Relaxed structures from a DFT study of the reaction O-H* + MoO2Cl2 → O-MoO2Cl* + HCl (first ligand exchange) on hydroxylated monoclinic ZrO2(-111), with 2.3 terminal OH, 2.3 bridging OH and 2.3 H2O per nm²

They can include metastable forms, forms that only their symmetry keeps from distorting, and reference structures, such as a clean host or a free molecule. Many lattices were held, and may come from another functional. Learned potentials proposed many of the starting structures, and made any amorphous part.

A slab (2 Cl, 24 H, 1 Mo, 86 O and 36 Zr atoms), relaxed in r2SCAN+rVV10 with the first 54 atoms held:
149
Lattice="11.9703 0 0 -4.9808 11.1149 0 0 0 30" pbc="T T F"
H 5.86 0.413 6.001
H 0.212 4.119 6
H 6.529 7.819 6
H 2.756 1.686 6.136
H 9.077 5.382 6.142
H 3.428 9.094 6.138
O 3.111 2.58 6.241
H 2.304 3.185 6.204
O -2.541 6.278 6.242
H 8.622 6.88 6.203
O 3.781 9.988 6.242
H 2.974 10.592 6.203
O 6.649 0.411 6.551
O 0.999 4.117 6.552
O 7.317 7.815 6.551
H 7.423 2.475 6.791
H 1.771 6.178 6.792
H -3.879 9.885 6.791
O 7.936 3.178 7.227
O 2.284 6.882 7.227
O -3.366 10.587 7.227
O 10.723 0.509 7.805
O 5.073 4.215 7.805
O -0.578 7.92 7.805
O 4.259 0.51 7.94
O -1.391 4.214 7.941
O 4.928 7.92 7.941
Zr 9.599 2.321 8.351
Zr 3.822 2.596 8.441
Zr 3.948 6.026 8.35
Zr -1.828 6.301 8.441
Zr -1.702 9.731 8.35
Zr 4.492 10.006 8.441
O 8.315 0.715 8.514
O 2.665 4.42 8.515
O -2.986 8.125 8.513
Zr 6.312 0.16 8.612
O 1.773 2 8.566
Zr 0.662 3.864 8.612
O 8.094 5.704 8.568
Zr 6.982 7.569 8.612
O 2.442 9.41 8.565
Zr 0.514 0.441 8.912
Zr 6.834 4.146 8.912
Zr 1.183 7.85 8.912
O 5.869 2.146 9.228
O 0.219 5.851 9.228
O 6.539 9.556 9.228
O -0.573 2.288 9.497
O 5.747 5.994 9.497
O 0.096 9.698 9.497
O 8.567 3.174 9.825
O 2.917 6.88 9.825
O -2.733 10.584 9.825
O 3.786 2.914 10.484
O -1.881 6.599 10.499
O 4.454 10.332 10.489
O 6.682 0.208 10.884
O 1.022 3.92 10.883
O 7.348 7.613 10.876
O 6.541 4.043 11.046
O 0.214 0.328 11.058
O 0.889 7.744 11.05
Zr 5.525 2.047 11.399
Zr -0.144 5.754 11.4
Zr 6.193 9.452 11.397
O 4.248 0.458 11.614
O -1.403 4.158 11.647
Zr 6.054 6.058 11.642
O 4.905 7.862 11.581
Zr -0.248 2.348 11.691
Zr 0.406 9.766 11.668
Zr 2.94 7.283 11.836
O -1.561 9.141 11.847
Zr -2.711 10.967 11.842
O 9.755 1.733 11.909
Zr 8.6 3.566 11.857
O 4.085 5.449 11.877
Zr 8.471 0.14 12.079
Zr 2.822 3.845 12.063
Zr -2.832 7.562 12.093
O 1.805 1.866 12.405
O 8.08 5.574 12.442
O 2.443 9.282 12.437
O 7.331 2.021 12.611
O 1.652 5.716 12.633
O -3.982 9.391 12.621
O 4.546 2.965 12.974
O -1.087 6.691 13.004
O 5.173 10.276 12.994
O -0.194 2.752 13.718
O 6.077 6.529 13.678
O 0.431 10.157 13.698
O 3.252 7.354 13.983
O -2.328 11.038 13.971
O 8.965 3.723 14.078
O 8.107 0.058 14.237
O 2.462 3.755 14.218
O -3.18 7.455 14.259
O 0.19 0.172 14.565
Zr 1.536 1.714 14.56
Zr 7.747 5.499 14.562
Zr 2.175 9.203 14.585
O 6.527 3.918 14.744
Zr 2.003 5.745 14.779
Zr 7.685 2.057 14.85
Zr -3.608 9.485 14.863
O 5.695 1.495 15.007
Zr 4.506 3.326 15.02
O -0.01 5.186 15.044
O 0.92 7.611 14.954
Zr 5.215 10.736 15.025
Zr -1.107 7.09 15.053
Zr 5.027 7.324 15.186
O 6.424 8.89 15.234
Zr -0.598 11.026 15.204
Zr -1.223 3.539 15.264
O 9.729 1.655 15.462
O 3.973 5.436 15.529
O -1.519 9.067 15.483
O 3.305 1.728 15.668
O 3.937 9.112 15.687
O 9.446 5.511 15.896
O 0.473 2.516 16.204
O 6.553 6.263 16.255
O 1.095 10.158 16.273
O -3.466 10.531 16.679
H 1.616 10.828 16.745
O 7.407 2.018 16.914
H 7.095 6.778 16.895
H 0.867 2.896 16.995
O 1.675 5.606 17.02
H 7.015 10.799 17.095
O 6.019 11.02 17.137
H 6.102 2.911 17.235
O 5.285 3.505 17.158
H 5.643 4.408 17.224
O -0.656 6.693 17.235
H 10.982 0.867 17.255
H 0.788 6.031 17.27
H -3.006 10.025 17.361
H 8.165 2.132 17.498
O -1.404 3.862 17.466
H 2.354 5.807 17.672
H -0.678 7.506 17.757
Mo -2.306 5.32 17.882
Cl -3.361 7.661 17.947
O 8.137 4.733 18.282
Cl -1.442 5.729 19.97

A slab (1 Cl, 23 H, 1 Mo, 86 O and 36 Zr atoms), relaxed in r2SCAN+rVV10 with the first 54 atoms held:
147
Lattice="11.9703 0 0 -4.9808 11.1149 0 0 0 30" pbc="T T F"
H 5.86 0.413 6.001
H 0.212 4.119 6
H 6.529 7.819 6
H 2.756 1.686 6.136
H 9.077 5.382 6.142
H 3.428 9.094 6.138
O 3.111 2.58 6.241
H 2.304 3.185 6.204
O -2.541 6.278 6.242
H 8.622 6.88 6.203
O 3.781 9.988 6.242
H 2.974 10.592 6.203
O 6.649 0.411 6.551
O 0.999 4.117 6.552
O 7.317 7.815 6.551
H 7.423 2.475 6.791
H 1.771 6.178 6.793
H -3.879 9.885 6.791
O 7.936 3.178 7.227
O 2.284 6.882 7.227
O -3.366 10.587 7.227
O 10.723 0.509 7.805
O 5.073 4.215 7.805
O -0.578 7.92 7.805
O 4.259 0.51 7.94
O -1.391 4.214 7.941
O 4.928 7.92 7.941
Zr 9.599 2.321 8.351
Zr 3.822 2.596 8.441
Zr 3.948 6.026 8.35
Zr -1.828 6.301 8.441
Zr -1.702 9.731 8.35
Zr 4.492 10.006 8.441
O 8.315 0.715 8.514
O 2.665 4.42 8.515
O -2.986 8.125 8.513
Zr 6.312 0.16 8.611
O 1.773 2 8.566
Zr 0.662 3.865 8.612
O 8.094 5.705 8.568
Zr 6.982 7.569 8.611
O 2.442 9.41 8.565
Zr 0.514 0.441 8.912
Zr 6.833 4.146 8.912
Zr 1.183 7.851 8.912
O 5.869 2.146 9.228
O 0.219 5.851 9.228
O 6.539 9.556 9.228
O -0.573 2.288 9.497
O 5.747 5.994 9.497
O 0.096 9.698 9.497
O 8.567 3.174 9.825
O 2.917 6.88 9.825
O -2.733 10.584 9.825
O 3.789 2.921 10.486
O -1.873 6.613 10.495
O 4.45 10.332 10.488
O 6.684 0.208 10.878
O 1.027 3.926 10.887
O 7.347 7.612 10.875
O 0.214 0.336 11.054
O 6.539 4.044 11.05
O 0.889 7.743 11.052
Zr 5.527 2.044 11.397
Zr -0.141 5.752 11.395
Zr 6.193 9.458 11.393
O 4.245 0.454 11.59
O -1.409 4.16 11.62
O 4.909 7.862 11.588
Zr -0.255 2.357 11.695
Zr 6.057 6.058 11.659
Zr 0.41 9.767 11.662
Zr 2.946 7.284 11.839
Zr -2.71 10.976 11.839
O 9.752 1.738 11.904
Zr 8.595 3.568 11.854
O 4.091 5.445 11.891
O -1.551 9.141 11.876
Zr 8.47 0.146 12.08
Zr 2.826 3.842 12.067
Zr -2.838 7.565 12.082
O 1.798 1.872 12.405
O 8.088 5.581 12.437
O 2.447 9.281 12.433
O 7.326 2.013 12.609
O 1.658 5.721 12.641
O -3.983 9.407 12.598
O 4.532 2.919 12.985
O -1.108 6.642 13.002
O 5.185 10.304 12.987
O -0.188 2.792 13.719
O 6.084 6.529 13.698
O 0.456 10.223 13.684
O 8.963 3.705 14.049
O 3.282 7.364 13.99
O -2.336 11.062 13.978
O 8.106 0.059 14.243
O 2.473 3.767 14.224
O -3.189 7.481 14.24
O 0.21 0.185 14.633
Zr 1.529 1.749 14.555
Zr 7.791 5.494 14.563
Zr 2.192 9.206 14.579
O 6.516 3.932 14.668
Zr 7.697 2.077 14.85
Zr 2.013 5.766 14.776
O 0.893 7.631 14.831
Zr -3.609 9.497 14.846
Zr 4.52 3.332 15.026
Zr -1.109 7.105 15.02
Zr 5.21 10.736 15.02
O 5.725 1.511 15.123
O 0.073 5.189 15.166
Zr 5.043 7.325 15.205
O 6.403 8.888 15.174
Zr -0.581 11.032 15.19
Zr -1.256 3.569 15.28
O 9.746 1.652 15.429
O 3.976 5.416 15.545
O -1.542 9.095 15.454
O 3.292 1.721 15.681
O 3.938 9.117 15.695
O -2.434 5.504 15.781
O 0.444 2.513 16.226
O 6.616 6.261 16.272
O 1.075 10.093 16.262
O -3.607 10.16 16.824
H 1.6 10.651 16.849
O 7.571 2.427 16.889
O 1.881 6.369 17.022
H 0.803 2.782 17.075
H 5.556 4.54 17.141
H 7.147 6.471 17.061
H 11.038 0.822 17.239
H 6.205 3.114 17.213
O 5.309 3.599 17.15
O -0.849 6.875 17.236
H 6.913 10.619 17.193
O 5.96 10.976 17.161
H 0.97 6.616 17.301
H 8.371 2.539 17.414
O -1.624 3.821 17.446
H -2.991 9.762 17.447
H 2.32 5.903 17.741
Mo -1.862 5.542 17.885
O 8.509 5.997 18.268
Cl -0.838 5.442 19.942

A slab (1 Cl, 23 H, 1 Mo, 86 O and 36 Zr atoms), relaxed in r2SCAN+rVV10 with the first 54 atoms held:
147
Lattice="11.9703 0 0 -4.9808 11.1149 0 0 0 30" pbc="T T F"
H 5.86 0.413 6.001
H 0.212 4.119 6
H 6.529 7.819 6
H 2.756 1.686 6.136
H 9.077 5.382 6.142
H 3.428 9.094 6.138
O 3.111 2.58 6.241
H 2.304 3.185 6.204
O -2.541 6.278 6.242
H 8.622 6.88 6.203
O 3.781 9.988 6.242
H 2.974 10.592 6.203
O 6.649 0.411 6.551
O 0.999 4.117 6.552
O 7.317 7.815 6.551
H 7.423 2.475 6.791
H 1.771 6.178 6.793
H -3.879 9.885 6.791
O 7.936 3.178 7.227
O 2.284 6.882 7.227
O -3.366 10.587 7.227
O 10.723 0.509 7.805
O 5.073 4.215 7.805
O -0.578 7.92 7.805
O 4.259 0.51 7.94
O -1.391 4.214 7.941
O 4.928 7.92 7.941
Zr 9.599 2.321 8.351
Zr 3.822 2.596 8.441
Zr 3.948 6.026 8.35
Zr -1.828 6.301 8.441
Zr -1.702 9.731 8.35
Zr 4.492 10.006 8.441
O 8.315 0.715 8.514
O 2.665 4.42 8.515
O -2.986 8.125 8.513
Zr 6.312 0.16 8.611
O 1.773 2 8.566
Zr 0.662 3.865 8.612
O 8.094 5.705 8.568
Zr 6.982 7.569 8.611
O 2.442 9.41 8.565
Zr 0.514 0.441 8.912
Zr 6.833 4.146 8.912
Zr 1.183 7.851 8.912
O 5.869 2.146 9.228
O 0.219 5.851 9.228
O 6.539 9.556 9.228
O -0.573 2.288 9.497
O 5.747 5.994 9.497
O 0.096 9.698 9.497
O 8.567 3.174 9.825
O 2.917 6.88 9.825
O -2.733 10.584 9.825
O 3.787 2.918 10.487
O -1.874 6.61 10.497
O 4.45 10.33 10.489
O 6.683 0.206 10.879
O 1.026 3.925 10.887
O 7.347 7.612 10.875
O 6.539 4.043 11.05
O 0.214 0.336 11.055
O 0.889 7.742 11.052
Zr 5.526 2.044 11.398
Zr -0.141 5.752 11.397
Zr 6.192 9.457 11.394
O 4.246 0.454 11.601
O -1.408 4.161 11.629
O 4.909 7.862 11.591
Zr -0.255 2.356 11.696
Zr 6.058 6.057 11.654
Zr 0.409 9.766 11.662
Zr 2.944 7.281 11.839
Zr -2.711 10.975 11.84
O 9.75 1.737 11.899
Zr 8.595 3.566 11.853
O 4.09 5.443 11.887
O -1.554 9.143 11.866
Zr 8.47 0.144 12.081
Zr 2.826 3.841 12.068
Zr -2.836 7.567 12.084
O 1.799 1.871 12.409
O 8.091 5.579 12.435
O 2.445 9.279 12.434
O 7.325 2.01 12.609
O 1.656 5.719 12.642
O -3.984 9.406 12.6
O 4.534 2.925 12.986
O -1.095 6.666 13.004
O 5.185 10.306 12.989
O -0.195 2.778 13.717
O 6.085 6.523 13.689
O 0.447 10.195 13.689
O 8.957 3.698 14.048
O 3.273 7.359 13.987
O -2.341 11.053 13.982
O 8.102 0.052 14.245
O 2.475 3.764 14.229
O -3.189 7.479 14.24
O 0.209 0.183 14.646
Zr 1.523 1.746 14.558
Zr 7.789 5.49 14.561
Zr 2.188 9.2 14.582
O 6.515 3.927 14.68
Zr 7.693 2.071 14.848
Zr 2.01 5.754 14.784
O 0.912 7.619 14.908
Zr -3.609 9.492 14.852
Zr 4.517 3.327 15.03
Zr -1.109 7.094 15.03
Zr 5.207 10.732 15.025
O 5.716 1.506 15.106
O 0.049 5.184 15.123
Zr 5.045 7.323 15.192
O 6.399 8.889 15.167
Zr -0.586 11.025 15.192
Zr -1.263 3.565 15.278
O 9.742 1.647 15.427
O -1.541 9.088 15.466
O 3.975 5.435 15.555
O 3.289 1.715 15.681
O 3.932 9.105 15.705
O -2.444 5.501 15.778
O 0.441 2.521 16.232
O 6.613 6.265 16.262
O 1.081 10.11 16.267
O -3.619 10.129 16.834
H 1.606 10.699 16.823
O 7.551 2.375 16.894
H 0.843 2.891 17.024
H 5.557 4.524 17.149
O 1.736 5.903 17.078
H 7.145 6.464 17.054
H 11.059 0.822 17.239
H 6.197 3.092 17.214
O 5.306 3.584 17.151
H 6.906 10.604 17.202
O 5.96 10.977 17.164
H 0.89 6.339 17.332
O -0.851 6.834 17.252
H 8.354 2.491 17.416
O -1.652 3.811 17.445
H -2.995 9.742 17.456
H 2.423 6.127 17.713
Mo -1.894 5.525 17.898
O 8.472 5.995 18.244
Cl -0.936 5.424 19.98

A slab (1 Cl, 23 H, 1 Mo, 86 O and 36 Zr atoms), relaxed in r2SCAN+rVV10 with the first 54 atoms held:
147
Lattice="11.9703 0 0 -4.9808 11.1149 0 0 0 30" pbc="T T F"
H 5.86 0.413 6.001
H 0.212 4.119 6
H 6.529 7.819 6
H 2.756 1.686 6.136
H 9.077 5.382 6.142
H 3.428 9.094 6.138
O 3.111 2.58 6.241
H 2.304 3.185 6.204
O -2.541 6.278 6.242
H 8.622 6.88 6.203
O 3.781 9.988 6.242
H 2.974 10.592 6.203
O 6.649 0.411 6.551
O 0.999 4.117 6.552
O 7.317 7.815 6.551
H 7.423 2.475 6.791
H 1.771 6.178 6.793
H -3.879 9.885 6.791
O 7.936 3.178 7.227
O 2.284 6.882 7.227
O -3.366 10.587 7.227
O 10.723 0.509 7.805
O 5.073 4.215 7.805
O -0.578 7.92 7.805
O 4.259 0.51 7.94
O -1.391 4.214 7.941
O 4.928 7.92 7.941
Zr 9.599 2.321 8.351
Zr 3.822 2.596 8.441
Zr 3.948 6.026 8.35
Zr -1.828 6.301 8.441
Zr -1.702 9.731 8.35
Zr 4.492 10.006 8.441
O 8.315 0.715 8.514
O 2.665 4.42 8.515
O -2.986 8.125 8.513
Zr 6.312 0.16 8.611
O 1.773 2 8.566
Zr 0.662 3.865 8.612
O 8.094 5.705 8.568
Zr 6.982 7.569 8.611
O 2.442 9.41 8.565
Zr 0.514 0.441 8.912
Zr 6.833 4.146 8.912
Zr 1.183 7.851 8.912
O 5.869 2.146 9.228
O 0.219 5.851 9.228
O 6.539 9.556 9.228
O -0.573 2.288 9.497
O 5.747 5.994 9.497
O 0.096 9.698 9.497
O 8.567 3.174 9.825
O 2.917 6.88 9.825
O -2.733 10.584 9.825
O 3.776 2.899 10.498
O -1.874 6.607 10.492
O 4.441 10.299 10.484
O 6.676 0.193 10.878
O 1.032 3.915 10.881
O 7.338 7.606 10.885
O 0.222 0.339 11.048
O 6.539 4.047 11.052
O 0.893 7.737 11.052
Zr 5.521 2.043 11.402
Zr -0.135 5.75 11.393
Zr 6.191 9.453 11.396
O 4.251 0.456 11.646
O -1.408 4.165 11.618
Zr -0.254 2.353 11.655
Zr 6.059 6.059 11.705
O 4.919 7.861 11.671
Zr 0.413 9.75 11.662
Zr 8.585 3.571 11.836
O -1.56 9.14 11.842
Zr -2.71 10.966 11.841
O 9.746 1.74 11.862
O 4.082 5.439 11.851
Zr 2.95 7.257 11.857
Zr 8.473 0.15 12.06
Zr 2.833 3.846 12.084
Zr -2.835 7.562 12.077
O 1.796 1.865 12.44
O 8.096 5.579 12.443
O 2.463 9.251 12.453
O 7.313 2.01 12.596
O 1.659 5.706 12.639
O -3.989 9.406 12.598
O 4.577 2.996 12.997
O -1.089 6.672 12.992
O 5.218 10.375 12.965
O -0.208 2.807 13.668
O 0.42 10.111 13.685
O 6.038 6.373 13.766
O 8.906 3.63 13.981
O -2.371 11.009 13.984
O 3.307 7.282 14.076
O 8.114 0.068 14.191
O -3.184 7.47 14.228
O 2.507 3.77 14.253
Zr 1.497 1.747 14.563
Zr 7.815 5.455 14.584
Zr 2.171 9.174 14.585
O 0.208 0.221 14.704
Zr 7.671 2.023 14.838
Zr 1.996 5.736 14.827
O 5.662 1.438 14.915
O 0.912 7.599 14.9
Zr -3.606 9.469 14.857
O 6.573 3.853 14.99
Zr -1.144 7.017 15.027
Zr 5.182 10.771 15.001
Zr 4.544 3.235 15.066
Zr -1.283 3.597 15.145
O 0.046 5.185 15.061
O 6.368 8.933 15.063
Zr -0.609 10.971 15.174
Zr 5.093 7.397 15.316
O 9.72 1.723 15.499
O -1.558 9.049 15.514
O 3.931 9.204 15.64
O 3.245 1.664 15.655
O -2.375 5.386 15.683
O 3.968 5.315 15.832
O 6.861 6.444 16.195
O 0.346 2.632 16.272
O 1.072 10.127 16.264
H 1.601 10.843 16.679
H 0.879 3.2 16.844
O 7.385 1.526 16.875
O -3.703 10.009 16.856
O 1.798 5.7 16.994
H 6.935 6.3 17.141
H 11.141 0.826 17.179
O 5.184 2.815 17.203
H 6.837 10.538 17.213
O 5.932 10.997 17.153
H 6.079 2.368 17.287
O -0.497 7.131 17.263
H 8.183 1.488 17.412
H 0.297 6.556 17.371
O 4.625 7.198 17.416
H -0.158 8.034 17.361
H -3.085 9.63 17.486
Mo 3.401 5.979 17.821
H 4.979 3.396 17.957
O 4.04 4.643 18.66
Cl 2.412 7.181 19.519

A slab (1 Cl, 23 H, 1 Mo, 86 O and 36 Zr atoms), relaxed in r2SCAN+rVV10 with the first 54 atoms held:
147
Lattice="11.9703 0 0 -4.9808 11.1149 0 0 0 30" pbc="T T F"
H 5.86 0.413 6.001
H 0.212 4.119 6
H 6.529 7.819 6
H 2.756 1.686 6.136
H 9.077 5.382 6.142
H 3.428 9.094 6.138
O 3.111 2.58 6.241
H 2.304 3.185 6.204
O -2.541 6.278 6.242
H 8.622 6.88 6.203
O 3.781 9.988 6.242
H 2.974 10.592 6.203
O 6.649 0.411 6.551
O 0.999 4.117 6.552
O 7.317 7.815 6.551
H 7.423 2.475 6.791
H 1.771 6.178 6.793
H -3.879 9.885 6.791
O 7.936 3.178 7.227
O 2.284 6.882 7.227
O -3.366 10.587 7.227
O 10.723 0.509 7.805
O 5.073 4.215 7.805
O -0.578 7.92 7.805
O 4.259 0.51 7.94
O -1.391 4.214 7.941
O 4.928 7.92 7.941
Zr 9.599 2.321 8.351
Zr 3.822 2.596 8.441
Zr 3.948 6.026 8.35
Zr -1.828 6.301 8.441
Zr -1.702 9.731 8.35
Zr 4.492 10.006 8.441
O 8.315 0.715 8.514
O 2.665 4.42 8.515
O -2.986 8.125 8.513
Zr 6.312 0.16 8.611
O 1.773 2 8.566
Zr 0.662 3.865 8.612
O 8.094 5.705 8.568
Zr 6.982 7.569 8.611
O 2.442 9.41 8.565
Zr 0.514 0.441 8.912
Zr 6.833 4.146 8.912
Zr 1.183 7.851 8.912
O 5.869 2.146 9.228
O 0.219 5.851 9.228
O 6.539 9.556 9.228
O -0.573 2.288 9.497
O 5.747 5.994 9.497
O 0.096 9.698 9.497
O 8.567 3.174 9.825
O 2.917 6.88 9.825
O -2.733 10.584 9.825
O 3.787 2.918 10.486
O -1.874 6.61 10.497
O 4.449 10.329 10.489
O 6.683 0.206 10.879
O 1.026 3.925 10.887
O 7.347 7.612 10.875
O 0.214 0.336 11.055
O 6.539 4.043 11.05
O 0.89 7.743 11.051
Zr 5.526 2.044 11.397
Zr -0.141 5.753 11.397
Zr 6.192 9.457 11.394
O 4.247 0.454 11.602
O -1.408 4.162 11.63
O 4.909 7.862 11.591
Zr -0.255 2.357 11.696
Zr 6.058 6.057 11.655
Zr 0.409 9.766 11.662
Zr 2.944 7.281 11.839
Zr -2.711 10.975 11.841
O 9.75 1.737 11.898
Zr 8.595 3.566 11.853
O 4.09 5.444 11.887
O -1.554 9.143 11.865
Zr 8.47 0.144 12.081
Zr 2.826 3.841 12.067
Zr -2.836 7.567 12.084
O 1.799 1.871 12.409
O 8.091 5.579 12.436
O 2.445 9.279 12.436
O 7.325 2.01 12.609
O 1.656 5.719 12.642
O -3.984 9.406 12.6
O 4.534 2.926 12.985
O -1.094 6.668 13.004
O 5.185 10.307 12.989
O -0.196 2.778 13.718
O 6.085 6.523 13.69
O 0.445 10.194 13.691
O 8.957 3.698 14.049
O 3.272 7.359 13.987
O -2.341 11.053 13.982
O 8.102 0.052 14.245
O 2.476 3.764 14.228
O -3.189 7.478 14.241
O 0.209 0.184 14.649
Zr 1.522 1.746 14.558
Zr 7.788 5.49 14.562
Zr 2.187 9.2 14.582
O 6.514 3.927 14.679
Zr 7.692 2.071 14.848
Zr 2.01 5.754 14.785
O 0.912 7.618 14.912
Zr -3.609 9.491 14.852
Zr 4.517 3.326 15.03
Zr -1.109 7.093 15.031
Zr 5.207 10.733 15.025
O 5.716 1.506 15.105
O 0.048 5.184 15.121
Zr 5.044 7.323 15.192
O 6.398 8.889 15.165
Zr -0.587 11.024 15.194
Zr -1.263 3.565 15.28
O 9.742 1.646 15.428
O -1.541 9.088 15.467
O 3.974 5.435 15.556
O 3.289 1.715 15.681
O 3.932 9.105 15.704
O -2.443 5.5 15.778
O 0.443 2.523 16.232
O 6.612 6.266 16.262
O 1.081 10.11 16.268
O -3.621 10.125 16.836
H 1.605 10.7 16.824
O 7.552 2.382 16.893
H 0.849 2.896 17.02
O 1.731 5.893 17.079
H 7.144 6.463 17.055
H 11.055 0.817 17.246
H 6.196 3.093 17.214
O 5.304 3.584 17.151
H 5.552 4.524 17.15
H 6.905 10.6 17.203
O 5.958 10.972 17.165
H 0.885 6.331 17.332
O -0.85 6.833 17.252
H 8.353 2.498 17.416
O -1.654 3.809 17.445
H -2.998 9.738 17.459
H 2.417 6.112 17.718
Mo -1.898 5.524 17.894
O 8.468 5.995 18.241
Cl -0.948 5.423 19.978
